First-principles data

monoclinic Ba4CaCu2V4F28 in #5; HSE06, on the structure from r2SCAN+U, of the electrons alone, at long wavelengths; birefringence 0.017; refractive index 1.544
trigonal Tl2Se (thallous selenide) in #164, (0001) surface plane; r2SCAN+rVV10; surface energy 0.2 J/m²
Nb5GaB2 in I4/mcm; r2SCAN; bulk modulus 207 GPa
La3AlO6 in Cmc21; Boltzmann equation in r2SCAN; share of the lattice thermal conductivity that is tunnelling between modes at 300 K by the Boltzmann equation in r2SCAN 12.46 %; ratio of the best direction's lattice thermal conductivity to the worst's at 300 K by the Boltzmann equation in r2SCAN 1.79; lattice thermal conductivity in r2SCAN at 300 K in the worst direction 2.29 W/(m K); mean width of the phonons, as a share of their frequency, at 300 K by the Boltzmann equation in r2SCAN 2.52 %; mean lattice thermal conductivity at 300 K by the Boltzmann equation in r2SCAN 3.10 W/(m K)
rhombohedral Pd20Te7(11-23) surface in #148; r2SCAN; work function 4.7 eV
tetragonal ZrVO4(001) surface in #88; r2SCAN; surface energy 1.1 J/m²
ScRh6SiP3 in P-6; r2SCAN; volume 14 Å³ per atom
tetragonal Mg2CdZnS4 in #121, temperature: 300; HSE06; lattice thermal conductivity in its best direction at 300 K by the Boltzmann equation in HSE06 11.53 W/(m K); mean lattice thermal conductivity with one isotope of each element at 300 K by the Boltzmann equation in HSE06 10.89 W/(m K); share of the heat-carrying phonons' scattering that is by four-phonon collisions at 300 K by the Boltzmann equation in HSE06 9.8 %; free path beyond which half of the heat is carried at 300 K by the Boltzmann equation in HSE06 143.0 nm; lattice thermal conductivity along a at 300 K by the Boltzmann equation in HSE06 11.53 W/(m K); lattice thermal conductivity along b at 300 K by the Boltzmann equation in HSE06 11.53 W/(m K)